Calculated properties

- Nd2TiN2S2 [#42]: r2SCAN electronic contribution to the dielectric constant 9.43, min. optical phonon freq. 96 cm^-1, highest optical phonon frequency for q → 0 including the nonanalytic term 638 cm^-1, maximum refractive index n over all polarization directions 3.19, maximum principal value of the titanium Born effective charge tensor 8.53 e
- sodium hafnium fluoride Na2HfF6 [#14]: r2SCAN electronic contribution to the dielectric constant 2.05, lowest zone-centre optical mode frequency 31 cm^-1, highest optical phonon frequency for q → 0 including the nonanalytic term 580 cm^-1
- potassium thorium antimonide K2ThSb2 [#164]: r2SCAN electronic contribution to the dielectric constant 9.17
- RbTi2F9 [C2/c]: r2SCAN electronic contribution to the dielectric constant 2.21, lowest zone-centre optical mode frequency 17 cm^-1, highest optical phonon frequency for q → 0 including the nonanalytic term 759 cm^-1, wavenumber of the lowest infrared-active vibration 51 cm^-1, static birefringence 0.42
- potassium hafnium fluoride K2HfF6 [#15]: r2SCAN electronic contribution to the dielectric constant 2.22, min. optical phonon freq. 53 cm^-1, highest optical phonon frequency for q → 0 including the nonanalytic term 549 cm^-1, maximum refractive index n over all polarization directions 1.50, maximum principal value of the hafnium Born effective charge tensor 4.80 e
- Er5Sc11O24 [P-1]: PBEsol electronic contribution to the dielectric constant 4.47, lowest zone-centre optical mode frequency 86 cm^-1, highest optical phonon frequency for q → 0 including the nonanalytic term 682 cm^-1, average polar-mode frequency ⟨ω⟩ 303 cm^-1
- TiO2-II [Pbcn]: r2SCAN electronic contribution to the dielectric constant 6.69 [lab value: TiO2 (rutile, P42/mnm): electronic permittivity = 7.37 (weighted mean over directions)]
- Cs4ZnGe3Cl12 [#160]: r2SCAN electronic contribution to the dielectric constant 3.73
- TlPbSCl [#36]: r2SCAN electronic contribution to the dielectric constant 7.29, lowest zone-centre optical mode frequency 19 cm^-1, highest optical phonon frequency for q → 0 including the nonanalytic term 242 cm^-1, average polar-mode frequency ⟨ω⟩ 46 cm^-1
- AuPO3 [#20]: r2SCAN electronic contribution to the dielectric constant 3.32
- magnesium indium telluride MgIn2Te4 [#121]: r2SCAN electronic contribution to the dielectric constant 7.73
- NaW2O6F [#9]: r2SCAN electronic contribution to the dielectric constant 4.70, min. optical phonon freq. 43 cm^-1, highest optical phonon frequency for q → 0 including the nonanalytic term 1014 cm^-1, wavenumber span over which the real part of the dielectric function ε1 is negative, within 770 to 1250 cm⁻¹ 108 cm^-1
- Ba2TiS4 [Pnma]: r2SCAN electronic contribution to the dielectric constant 5.28
- cesium molybdenum oxide Cs4MoO5 [#79]: r2SCAN electronic contribution to the dielectric constant 3.26, lowest zone-centre optical mode frequency -59 cm^-1, highest optical phonon frequency for q → 0 including the nonanalytic term 819 cm^-1
- rubidium thallium tungsten oxide RbTlWO4 [#15]: r2SCAN electronic contribution to the dielectric constant 3.35, lowest zone-centre optical mode frequency 34 cm^-1, highest optical phonon frequency for q → 0 including the nonanalytic term 924 cm^-1
- rhombohedral AgBiSe2: r2SCAN electronic contribution to the dielectric constant 19.15